the gas-phase ion-pair formation e⁻ + SbOBr → SbBr⁺ + O⁻ + e⁻ was studied in B2GP-PLYP-D3(BJ)//ωB97X-D3(BJ) (remark: not checked against measurements), where its thermochemical threshold energy at 0 K equals 11.28 eV.
Within r2SCAN-D4//ωB97X-D3(BJ), the gas-phase ion-pair formation e⁻ + AlH2(NEt2) → AlH2⁻ + NEt2⁺ (rearranged) + e⁻ (remark: not checked against measurements) is found to have a thermochemical threshold energy at 0 K of 8.03 eV.
Within CCSD(T)//ωB97X-D3(BJ), the gas-phase dissociative electron attachment e⁻ + MoO2(OMe) → MoO2⁻ + OCH3 (remark: not checked against measurements; some of this molecule's thresholds have a large triples correction) is found to have a thermochemical threshold energy at 0 K of 2.48 eV.
the gas-phase dissociative electron attachment e⁻ + MoCl3I → MoCl3⁻ + I was studied in r2SCAN-D4//ωB97X-D3(BJ) (remark: not checked against measurements), where its thermochemical threshold energy at 0 K equals 0.07 eV.
the IrF2(OH) + F⁻ channel of DEA to gaseous IrF3(OH) was studied in PBE0-D3(BJ)//ωB97X-D3(BJ) (remark: not checked against measurements), where its thermochemical threshold energy at 0 K equals 0.53 eV.
Within ωB97M-V//ωB97X-D3(BJ), the gas-phase dissociative ionization e⁻ + AlMe2(StBu) → AlMe2 + StBu⁺ (rearranged) + 2 e⁻ (remark: not checked against measurements) is found to have a thermochemical threshold energy at 0 K of 10.36 eV.
Within B2GP-PLYP-D3(BJ)//ωB97X-D3(BJ), the gas-phase ion-pair formation e⁻ + AlMe2(hfac) → AlMe2⁺ + hfac⁻ + e⁻ (hfac: hexafluoroacetylacetonato) (remark: not checked against measurements) is found to have a thermochemical threshold energy at 0 K of 8.08 eV.
the gas-phase ion-pair formation e⁻ + GeH(NMe2) → GeH⁺ + NMe2⁻ + e⁻ was studied in PBE0-D3(BJ)//ωB97X-D3(BJ) (remark: not checked against measurements), where its thermochemical threshold energy at 0 K equals 10.67 eV.